DFT results

Crystal, Symmetry, Case, Method, Remark, Result
one Hf adatom on free-standing monolayer h-BN with a tetravacancy (one N and its three neighbours removed) with O substituted at all 6 rim sites, -, as adsorbed, r²SCAN+rVV10, this method missed its lab check, distance from the sheet's mid-plane 0.31 Å
Si–O bond cleavage in Si(OH)F2-OSiH3 (a cluster model of SiO2) by HF in aqueous solution, -, "no extra explicit H2O, [etchant] = 1 M, associative mechanism", r²SCAN-D4/SMD//B3LYP-D4, this method missed its lab check, Gibbs free energy barrier at 25 °C (largest rise from the reactants or any preceding minimum) 85.9 kJ/mol; decadic logarithm of the Eyring–Polanyi rate per bond in s⁻¹ at 25 °C with etchant at 1 mol dm⁻³ -2.3
C on O's site with added H near the interface of amorphous Al2O3 on amorphous InGaZnO4, -, 3.5 Å into the amorphous InGaZnO4 from interface 2, TASK, one site in one model; a metastable level in HSE06; the glass itself may hold the carrier; includes a wider rearrangement of the stack; an unsure charge correction; the same calculation in HSE06 missed its lab check, Fermi level above the amorphous InGaZnO4 VBM at which charge states +4 and +3 have equal formation energy 0.53 eV; Fermi level above the amorphous InGaZnO4 VBM at which charge states +3 and +2 have equal formation energy 1.92 eV; Fermi level above the amorphous InGaZnO4 VBM at which charge states +2 and +1 have equal formation energy 1.60 eV
wurtzite GaN, -, "(Sn_Ga + Mn_Ga) complex, charge 0, spin 5/2, about C1 symmetry, nucleus: Ga with 4 N at 1.90 to 1.98 Å, 3.23 Å from the atom with the most spin, the lower in isotropic coupling's size of 2 such", DD-PBE0 on HSE06 geometries, the isotropic part lacks core polarization, A_iso(⁶⁹Ga) 9.61 MHz; anisotropic part (A∥ − a_iso)/2 of the ⁶⁹Ga hyperfine interaction 0.67 MHz
monoclinic (P21/c) HfO2 with Al on 6.25% of the cation sites and Nb on 6.25% of the cation sites, -, "clamped to the polar phase's (001) plane at 0% biaxial strain, in its own lowest orientation, one quasi-random Hf28Al2Nb2O64 cell", DFT-LDA, not checked against measurements, energy above the polar Pca2_1 film -38.1 meV per formula unit
amorphous HfO2 with a surface OH density of 6.7 nm⁻², -, "surface O atom (bonded to 2 Hf, and to Ga of the adsorbate; 1.7 Å below the adsorbate-free surface's top heavy atom) beside intact adsorbed GaCl3, coverage = 0.84/nm2", r²SCAN+rVV10, "one small patch, and a learned potential made the glass; a bond of the surface opens", shortest O–Hf bond length 2.11 Å; d_max(O–Hf) 2.18 Å; O(surface)-Ga(adsorbate) bond distance 1.84 Å
amorphous In-Ga-Zn oxide (In:Ga:Zn = 5:1:6), -, "In atom (bonded to 5 O; to 4 O without the defect; 2.59 Å from the defect) at interstitial H (charge +1; as a hydroxyl; nearest metals Zn at 2.4 Å, Zn at 2.4 Å, In at 2.6 Å, Ga at 2.7 Å and In at 2.9 Å)", HSE06 on r²SCAN geometries, "such values missed their lab check, which had only other elements; a learned potential made the glass", quadrupole coupling constant C_Q of ¹¹⁵In 304 MHz
theta-TaN(0001) terminated by Ta, -, "ordered monolayer of the carboxylic acid C7H6O2 (R-COOH → RCOO* + ½ H2, R = phenyl), 3.84 molecules/nm², 2 per cell", r²SCAN+rVV10 on rev-vdW-DF2 geometries, "not checked against measurements; the uncoated surface has a lower, rebuilt form; a carboxylate has bent over, and binds through its carbon too; a ring has leant over, and binds through its carbons", "ΔE_rxn per molecule (vs uncoated surface + gas, negative if favourable) -3.85 eV"
"α-cristobalite SiO2(101), 4.9 Si-H nm⁻²", -, "reacted acetylacetone (enol) (turned into C5H9O2 (with H from the slab, on Si)), coverage = 0.61/nm2", r²SCAN on r²SCAN+rVV10 geometries, other products may be lower, vacuum level with the adsorbate relative to that of the adsorbate-free surface -0.11 eV
amorphous oxide with a metal composition of In:Ga:Zn = 3:2:1, -, "O atom (of a hydroxyl; neighbours Ga at 2.04 Å (which has 5 O), In at 2.19 Å (6 O), In at 2.27 Å (4 O); H at 0.983 Å; 0.98 Å from the defect) at interstitial H (charge -1; as a hydroxyl; nearest metals Ga at 2.5 Å, Ga at 2.6 Å, Ga at 2.6 Å, In at 2.8 Å and In at 2.8 Å)", r2SCAN meta-GGA, "not checked against measurements; a learned potential made the glass; it may ionize in a larger cell; metals trap two of the electrons, and in HSE06 such forms are almost never as stable as charge +1; includes a lasting rearrangement of the glass; without the cell's charged background, about 0.2 eV higher per unit of positive charge; with the core hole its sign may differ", "ΔEB(O 1s, initial state) with respect to the pristine-film O average 1.20 eV; initial-state contribution to the O 1s binding energy shift, referenced to the same atom with no defect present 1.28 eV"
missing In atom near the interface of an Al2O3 film on In0.5Ga0.5As(110), -, "7.0 Å deep in In0.5Ga0.5As at the lower interface 2, In0.5Ga0.5As(110)/Al2O3, 4 As neighbours", HSE06 hybrid DFT, one site in one model; a metastable level; the defect moves or rebonds away from this site; this method missed its lab check; includes rebonding, position of the vertical +3 → +2 level above the top of the valence band of In0.5Ga0.5As 0.74 eV; reorganisation energy released in charge state +2 after vertical charge transition from +3 0.38 eV; position of the vertical +2 → +3 level above the top of the valence band of In0.5Ga0.5As -0.25 eV; reorganisation energy released in charge state +3 after vertical charge transition from +2 0.61 eV; mass-weighted distortion ΔQ (+3/+2) 30.7 amu^½ Å
α-Al2O3, R-3c, "Ga on Al's site next to Hf on Al's site, charge +1, atom: Ga with 6 O at 1.88 to 2.11 Å, part of the defect", r2SCAN meta-GGA, -, ground-state Bader charge of Ga 1.97 e
a bilayer of GaSe-type In2SSe (S-In-In-Se from the bottom) in AbbA BccB stacking, -, "sites lettered from the bottom, anions in capitals", r²SCAN+rVV10, not checked against measurements, change in electrostatic potential from the bottom vacuum to the top vacuum 323.7 mV; interlayer electron transfer (bottom to top) 0.96 ×10¹² cm⁻²
tin-doped P6₃mc InN with 1.39% substitution on the indium sublattice (4.5×10²⁰ dopant atoms/cm³), -, "periodically repeated neutral dopants, lattice constants fixed at the undoped r2SCAN values, no SOC", LAK on r²SCAN geometries, not checked against measurements, EF − E_CBM of the pure host at equal electron concentration with a homogeneous compensating background charge 1.181 eV
"germanium (001) (clean, 2x1 reconstruction)", -, "band of the rock of PH2 bonded to Ge (one mode per cell) at the reacting site after the step PH3(g) → PH2* + H* (at the two atoms of one dimer (bare Ge and bare Ge)), supercell cross-section 2.6 nm²", DFT (PBEsol), "not checked against measurements; the product may have lower forms; rough, from few k-points", sum of the two in-plane components of the infrared intensity per cell 130 km/mol
amorphous oxide of In and Ga in the atomic ratio 1:5, -, "Ga atom (with a share of the trapped electrons; neighbours O at 1.88, 1.89 and 1.96 Å; nearest metal Ga at 2.41 Å; 2.7 Å from the defect) at interstitial H (charge -1; as a hydroxyl; nearest metals Ga at 2.3 Å, Ga at 2.5 Å, Ga at 2.6 Å, Ga at 2.7 Å and Ga at 2.7 Å)", r2SCAN meta-GGA, "such values missed their lab check; a learned potential made the glass; metals trap two of the electrons, and in HSE06 such forms are almost never as stable as charge +1; includes a lasting rearrangement of the glass", ⁷¹Ga QCC (C_Q) -30.6 MHz; η (EFG) 0.26
amorphous oxide of In and Ga in the atomic ratio 2:1, -, "In atom (bonded to 5 O; 3.84 Å from the defect) at an O vacancy holding one H (charge -1; as H on metal; the missing O was bonded to 2 In and 1 Ga; nearest metals In at 1.6 Å, Ga at 1.8 Å, In at 2.2 Å, In at 3.5 Å and In at 3.5 Å)", r2SCAN meta-GGA, "such values missed their lab check, which had only other elements; a learned potential made the glass; it may ionize in a larger cell; metals trap two of the electrons, and in HSE06 such forms are almost never as stable as charge +1", quadrupole coupling constant C_Q of ¹¹⁵In 182 MHz; η (EFG) 0.42
amorphous In-Ga-Zn oxide (In:Ga:Zn = 5:1:3), -, "Zn atom (bonded to 4 O; 2.47 Å from the defect) at interstitial H (charge +1; as a hydroxyl; nearest metals Zn at 2.4 Å, Zn at 2.5 Å, Zn at 2.5 Å, In at 2.6 Å and In at 2.7 Å)", LAK on r²SCAN geometries, such values missed their lab check; a learned potential made the glass; the structure isn't a minimum in HSE06; includes a lasting rearrangement of the glass, ⁶⁷Zn quadrupole coupling C_Q (eQV_zz/h) 25.4 MHz
second transition state in the aqueous cleavage of the Si-Si bond of SiH2F-SiH3 (a cluster model of silicon) by water (helped by H3PO4), -, "3 further explicit waters, etchant at 1 mol/L, associative path; at this point: Si-Si breaks", ωB97M-V/SMD//B3LYP-D4, the vibrations don't confirm a saddle, Wiberg index of the scissile Si–Si bond to the leaving group 0.17; IAO partial charge of the central Si 1.38 e; q_IAO(leaving Si) -0.21 e
α-AlF3, -, S_F defect, r2SCAN meta-GGA, -, "S–F nearest-neighbour bond length for charge +3 1.65 Å; Δr(S) from the lattice site, q = +3 1.50 Å"
the gas-phase ligand exchange W(CH3)6 + BH3 → WH(CH3)5 + BH2CH3, -, -, ωB97X-D3(BJ), -, first reactant's reacting W–C bond length 2.13 Å; Mayer bond order (MBO) of the reactive W–C bond in the first reactant 1.09; Hirshfeld stockholder charge of the first reactant's tungsten atom 0.64 e; internuclear distance of the reacting B–H bond in the second reactant 1.20 Å; MBO of the reacting B–H bond in reactant 2 0.98; Hirshfeld charge on B in the second reactant 0.18 e
gas-phase protolysis ScCp2Cl + HBr → ScCp2Br + HCl, -, -, ωB97X-D3(BJ), -, first reactant's reacting Sc–Cl bond length 2.37 Å; Mayer bond order (MBO) of the reactive Sc–Cl bond in the first reactant 1.00; Hirshfeld stockholder charge of the first reactant's scandium atom 0.44 e; internuclear distance of the reacting H–Br bond in the second reactant 1.42 Å; MBO of the reacting H–Br bond in reactant 2 0.99
polar Pca2₁ phase of HfO2 with 6.25 cat.% Sr and compensating vacancies on 3.12% of O sites, -, "ε = -2% (biaxial), (001) film, Hf30Sr2O62 SQS supercell, uniform P reversal, oxygen moving across the cation planes via a Pbcm structure", DFT-LDA, not checked against measurements, "ΔE(reversed − initial), same dopant site occupancy -0.1 meV per formula unit; switched charge density along c divided by two (Ps) 62.5 μC/cm²"
a free-standing (101) film of 6 cation layers cut from tetragonal (P42/nmc) ZrO2, -, "indexed on a 3.6 × 3.6 × 5.2 Å cell, bare, doped with 1 Zn for Zr and 1 O vacancy per 45 Å² cell, dopants in the middle layers", LDA on r²SCAN+rVV10 geometries, not checked against measurements; the doped film is only metastable; includes a rearrangement of a face, "E_sol (wurtzite ZnO consumed, monoclinic ZrO2 released) 1.928 eV per Zn; absolute value of the change in the vacuum potential jump on dopant incorporation 0.26 eV"